Computed values

Within r²SCAN+rVV10, the SrMoO3(001)/wz-Al0.67Sc0.33N(0001)/SrMoO3(001) heterostructure in short circuit with SrO electrode termination at both interfaces (8 cation planes thick, ordered alloy with zigzag chains of the rarer cation, cubic perovskite SrMoO3 strained to fit the film, abrupt single-domain model, planes counted from the interface that the polarization points away from) (remark: not checked against measurements; an electrode reconstructed) is found to have a density of states at the Fermi level in cation plane 7 of 0.013 per eV per cation and a density of states at the Fermi level in cation plane 8 of 0.025 per eV per cation. Within r²SCAN, the polar Pca2₁ phase of ZrO2 with 12.5 cat.% Ga and F on 6.25% of anion sites (stress-free, one quasi-random Zr28Ga4O60F4 cell, single domain, axis 1 the long one and 3 along the polarization as counted from fluorite) (remark: not checked against measurements; uncertain, as one strain is very soft) is found to have a piezoelectric constant d31 of -6.2 pm/V, a piezoelectric constant d32 of -3.5 pm/V, a piezoelectric constant d15 of -4.8 pm/V and a piezoelectric constant d24 of 11.3 pm/V. Within r²SCAN-D4/SMD//B3LYP-D4, the breaking of the Si-N bond by OH⁻(aq) in SiN_x modeled as the cluster Si(NH2)2F-NH2 (3 further explicit waters, etchant at 1 mol/L, associative path) (remark: this method missed its lab check; the change with temperature is unreliable; ωB97M-V's Si-N barriers are far below those from measured etch rates) is found to have a log10 of the Eyring rate per bond in s⁻¹ (80 °C, 1 mol/L of etchant) of 2.6. Within HSE06 on r²SCAN geometries, an O atom (of a hydroxyl; neighbours Ga at 1.96 Å (which has 5 O), Ga at 2.12 Å (4 O); H at 0.967 Å; 0.97 Å from the defect) at interstitial H (charge -1; as a hydroxyl; nearest metals Ga at 2.4 Å, Ga at 2.7 Å, Ga at 3.6 Å, Ga at 3.7 Å and Ga at 3.7 Å) in amorphous form of Ga2O3 (remark: such values missed their lab check; a learned potential made the glass; metals trap two of the electrons, and in HSE06 such forms are almost never as stable as charge +1) is found to have a quadrupole coupling C_Q of ¹⁷O of -7.40 MHz and a field-gradient asymmetry η of 0.51. ZnMe2 adsorbed on hydroxylated monoclinic ZrO2(-111), with 4.5 bridging OH per nm² (coverage 0.75 per nm², intact) was studied in r²SCAN+rVV10 (remark: a bond of the surface opens), where its net Bader charge on the adsorbate equals 0.00 e and its vacuum level shift on adsorption equals 0.09 eV. Within transition-state theory on optB88-vdW//r²SCAN+rVV10, the reaction WF6 → WF5* + F* at a full inhibitor layer of (dimethylamino)trimethylsilane (bound by SiMe3(NMe2) + H* → SiC3H9* + C2H7N; 2.8 per nm²), less one molecule per cell, on amorphous SiO2 with 4.1 OH/nm² (1.45 nm² cell, gas at 10 Pa) (remark: not checked against measurements; an unconfirmed saddle; one patch of a glass that a learned potential made; the product can fall back, so it assumes a further step that takes 1 s; the slab has a lower form; with estimated vibrations) is found to have a log10 of the net rate per site in s⁻¹, ignoring competing reactions (250 °C) of -7.5, a log10 of the net rate per site in s⁻¹, ignoring competing reactions (400 °C) of -9.0 and a log10 of the net rate per site in s⁻¹, ignoring competing reactions (550 °C) of -9.9. SiI4 adsorbed on bare α-Al2O3(0001) (coverage 0.73 per nm², intact) was studied in rev-vdW-DF2//r²SCAN+rVV10 (remark: not checked against measurements; at best metastable, as a reacted form is lower in r2SCAN+rVV10), where its adsorption energy (negative if bound) equals -0.94 eV. Within CCSD(T)//ωB97X-D3(BJ), gaseous MoF (name: molybdenum monofluoride) (remark: not checked against measurements) is found to have a vertical ionization energy of 8.05 eV, an adiabatic ionization energy of 8.01 eV and a vertical electron affinity of 0.93 eV. Within r²SCAN+rVV10 on rescaled rev-vdW-DF2 geometries, substitutional Pd on one Si site 0.5 Å below the Si-terminated (112) surface of tetragonal MoSi2 (remark: the same calculation in rev-vdW-DF2 missed its lab check on pure metals) is found to have a substitution energy (Pd taken from solid Pd, Si returned to solid Si) of -0.01 eV and a segregation energy (from the like site 4.4 Å deep, negative if this site is favored) of -2.45 eV. Within optB88-vdW//rev-vdW-DF2, adsorbed SiH3OC(CH3)(CHC(CH3)(O)) on NiSi2(111) with Si termination (remark: the same calculation in rev-vdW-DF2 missed its lab check on binding energies; a lower, chelated state may have been missed) is found to have a harmonic free energy of adsorption at 10 Pa (200 °C) of -0.45 eV, a harmonic free energy of adsorption at 10 Pa (300 °C) of -0.15 eV and a harmonic free energy of adsorption at 10 Pa (400 °C) of 0.15 eV. Within r²SCAN+rVV10, the reaction Mo(cht)(CO)3 → Mo(cht)(CO)2* + CO* (Mo(cht)(CO)3 = tricarbonyl(cycloheptatriene)molybdenum) on clean Cu(111) (0.88 nm² cell) is found to have a Mo-C distance at the transition state (a bond that the reaction breaks) of 2.66 Å and a lower bound on the transition state's imaginary frequency of 156 cm-1. Within transition-state theory on CCSD(T)//PBE0-D3(BJ), the gas-phase reaction SnMe3(NEt2) → SnHMe3 + EtN=CHMe (remark: not checked against measurements) is found to have a log10 of the high-pressure rate constant in s⁻¹ (200 °C) of -14.5, a log10 of the high-pressure rate constant in s⁻¹ (300 °C) of -9.6 and a log10 of the high-pressure rate constant in s⁻¹ (400 °C) of -6.2. the reaction MoCp(CO)2(NO)* → Mo(cyclo[CCHCHCHCH])(CO)2(NO)* + H* on Mo(111) was studied in optB88-vdW//rev-vdW-DF2 (remark: this method puts whole depositions too far uphill), where its reaction energy (each species adsorbed separately) equals 0.35 eV. Vanadium substituting for gallium in monoclinic indium gallium zinc oxide [P2/m] (Ga and Zn ordered in rows, charge +1, spin 1/2, about Cs symmetry, nucleus: Zn with 4 O at 1.96 to 2.02 Å, 3.25 Å from the atom with the most spin, mean of 2 alike) was studied in HSE06, where its quadrupole coupling eQVzz/h of ⁶⁷Zn equals -7.55 MHz, its field-gradient asymmetry η equals 0.64, its net spin on the atom (in its Voronoi cell) equals 0.002 electrons, its net s spin on the atom (in its PAW sphere) equals 0.001 electrons and its net p spin on the atom (in its PAW sphere) equals 0.001 electrons. Within PBE0-D3(BJ), the gas-phase reaction Al(iPr)3 + NH3 → Al(iPr)2(NH2) + C3H8 (remark: not checked against measurements; the barrier from the reactants' complex may be much higher) is found to have an activation enthalpy at 298 K (one step, from separated reactants) of -11.6 kJ/mol and an activation entropy at 298 K and 1 bar (one step, from separated reactants) of -169 J/(mol K). Yttrium substituting for boron in monoclinic Al7BN8 [Cm] (an ordered alloy) was studied in r²SCAN with HSE06 band edges + a polaron self-interaction correction (remark: the carriers may be the host's own; less sure for a partly filled d or f shell; the host's gap may be too narrow), where its transition level above valence band (+1/0) equals 0.14 eV and its transition level below conduction band (+1/0) equals 4.95 eV. the reaction Zr(N(CH3)2)4* + H* → Zr(N(CH3)2)3* + HN(CH3)2* on Si-terminated ZrSi2(021) (axes c < a < b) was studied in rev-vdW-DF2 (remark: this method missed its lab check; the saddle is only one stage's, and another may be higher; a much lower path may exist; DFT didn't follow the whole path), where its activation barrier from the separately adsorbed reactants equals 1.44 eV. The reaction Mg(PMe3)* + 2 F* → Mg vacancy + MgF2(PMe3)(g) at a top Mg atom (originally bonded to 5 F) on MgF2(110) (1.58 nm² cell) was studied in RPBE//r²SCAN+rVV10 (remark: not checked against measurements), where its desorption energy of the etch product equals 3.97 eV. gaseous SiMe3(hmds) (hmds: bis(trimethylsilyl)amido) was studied in PBE0-D3(BJ), where its Si-C distance (centre to ligand) equals 1.877 Å, its Si-N distance (centre to ligand) equals 1.753 Å, its intrinsic atomic orbital charge on the central Si equals 1.27 e and its Bader charge on the central Si equals 2.92 e. Within r²SCAN+rVV10, a short-circuited Al(111)/wurtzite Al0.67Sc0.33N(0001)/Al(111) capacitor (8 cation planes thick, ordered alloy with zigzag chains of the rarer cation, fcc Al strained to fit the film, abrupt single-domain model, with 1/3 N removed and 1/3 O added for each outermost cation at its top interface) (remark: not checked against measurements; an electrode reconstructed) is found to have a difference between the polarities in the two interfaces' mean electron barrier (polarized up minus down) of -0.31 eV, an energy difference between the polarities (polarized up minus down) of 0.32 J/m² and a voltage on the top electrode that makes both polarities equally stable (to first order) of -0.15 V. Within transition-state theory on HSE06-D3(BJ)//r²SCAN+rVV10 with a CCSD(T) cluster correction, the etch step (*N)3Si(NH2) + HF(g) + NH3(g) → (*N)3SiF + NH3(g) + NH3(g) (HF replacing NH2, with NH3 as the proton's relay) on (10-10) surface of β-Si3N4 terminated by NH2 (4.5 nm⁻²) and NH (4.5 nm⁻²) (1.32 nm² cell) (remark: r2SCAN+rVV10 missed its lab check on barriers) is found to have a log10 of the rate constant of crossing the barrier in s⁻¹ (from an intermediate, 25 °C) of 0.6, a log10 of the rate constant of crossing the barrier in s⁻¹ (from an intermediate, 250 °C) of 6.5 and a log10 of the rate constant of crossing the barrier in s⁻¹ (from an intermediate, 600 °C) of 9.7. The carbon-fluorine pair (C_Si–F_C) in 4H-carborundum (4H polytype, charge +3, Cs symmetry, local vibrational mode: the 2nd highest of 2) was studied in PBEsol at r²SCAN's lattice (remark: may lie within the host's longitudinal optical band), where its harmonic wavenumber equals 1030 cm-1. the gas-phase dissociative electron attachment e⁻ + MgCl(NEt2) → MgCl⁻ + NEt2 was studied in PBE0-D3(BJ)//ωB97X-D3(BJ) (remark: not checked against measurements), where its thermochemical threshold energy at 0 K equals 1.31 eV. Within r²SCAN + T-matrix and Boltzmann transport, hydrogen substituting for nitrogen in wurtzite aluminium nitride [P6_3mc] (charge -1, 1 unpaired electron, H relaxed off the site, like an interstitial beside a vacancy, no free-carrier scattering, 1e20 defects/cm³, averaged over directions) (remark: this method missed its lab check on dopants that give free carriers; the defect's scattering is probably a little low; leaves out scattering by the defect's spin or reorientation; the change in the bonds probably reaches beyond the atoms calculated) is found to have a reduction of the lattice thermal conductivity at 300 K of 70 % and an added thermal resistivity at 300 K of 6.6 m K/kW. Ge-substituted Pca2₁ Hf0.5Zr0.5O2, 6.25% of cation sites ((111) film at +2% biaxial strain, one quasi-random Hf15Zr15Ge2O64 cell, uniform polarization reversal with oxygen crossing the cation planes, through Pbcm) was studied in LDA (remark: the same calculation in r2SCAN+rVV10 missed its lab check; real films switch at far lower fields), where its intrinsic coercive field from the path's steepest slope (forward) equals 20.9 MV/cm and its intrinsic coercive field from the path's steepest slope (backward) equals 18.6 MV/cm. Within r²SCAN, hexagonal Hf5NiSn3 [P6_3/mcm] (r2SCAN structure) is found to have a product ρλ of resistivity and mean free path (constant mean free path, along a) of 26.8 ×10⁻¹⁶ Ω m², a product ρλ of resistivity and mean free path (constant mean free path, along c) of 9.67 ×10⁻¹⁶ Ω m² and a product ρλ of resistivity and mean free path (constant mean free path, from the conductivity's mean over directions) of 16.9 ×10⁻¹⁶ Ω m². Within r²SCAN-D4/SMD//B3LYP-D4, the aqueous reaction SiF2(NHSiH3)2 + H3PO4 → SiH3(NH2) + SiF2(NHSiH3)(OP(O)(OH)2) (undissociated molecules at 1 mol/L in pure water, no explicit solvent) (remark: checked against only a few measurements) is found to have a Gibbs energy of reaction at 25 °C of -19.9 kJ/mol. Within r²SCAN+rVV10, the reaction N-H* + Si3H8 → N-SiH(SiH3)2* + H2 on amorphous Si2N2O with 1.7 NH2, 3.4 OH and 3.4 NH per nm² (1.18 nm² cell) (remark: one patch of a glass that a learned potential made; the slab has a lower form) is found to have a H-H distance at the transition state (a bond that the reaction forms) of 1.57 Å, a Si-N distance at the transition state (a bond that the reaction forms) of 2.01 Å, a H-N distance at the transition state (a bond that the reaction forms) of 1.04 Å, a N-H distance at the transition state (a bond that the reaction breaks, shorter of two) of 1.05 Å, a N-H distance at the transition state (a bond that the reaction breaks, longer of two) of 2.08 Å and a Si-H distance at the transition state (a bond that the reaction breaks) of 1.57 Å. Within HSE06 on r²SCAN+rVV10 geometries, GaN with 16.7% cation-site La doping in the layered-hexagonal (h-BN-type) phase, layers held planar (clamped to the wurtzite phase's (0001) plane at -3% biaxial strain, one quasi-random Ga40La8N48 cell) (remark: not checked against measurements) is found to have a highest filled level relative to the wurtzite film's (aligned at the anions) of 0.09 eV and a lowest empty level relative to the wurtzite film's (aligned at the anions) of -0.50 eV. the appearance of H⁺ from gaseous BH2(CO) under electron impact (co-products: BH(CO) + 2 e⁻) was studied in CCSD(T)//ωB97X-D3(BJ) (remark: not checked against measurements), where its thermochemical threshold energy at 0 K equals 17.49 eV. Within LAK + defect scattering theory, nickel substituting for copper in tetragonal copper dialuminide [I4/mcm] (remark: not checked against measurements) is found to have a residual resistivity in the dilute limit (averaged over directions) of 0.724 μΩ cm per at.%. An In atom (neighbours O at 2.10, 2.14, 2.19 and 2.25 Å; H at 1.83 Å; nearest metal Ga at 3.17 Å; 1.83 Å from the defect) at an O vacancy holding one H (charge +1; as H on metal; the missing O was bonded to 2 In and 1 Ga; nearest metals In at 2.1 Å, In at 2.1 Å, Ga at 2.8 Å, Zn at 3.7 Å and Ga at 3.9 Å) in amorphous oxide with a metal composition of In:Ga:Zn = 2:1:1 was studied in HSE06 ΔSCF on r²SCAN geometries (remark: not checked against measurements; a learned potential made the glass; includes a lasting rearrangement of the glass; without the cell's charged background, about 0.2 eV higher per unit of positive charge), where its core-level In 3d binding-energy shift (relative to its element's mean in the defect-free film) equals 0.33 eV.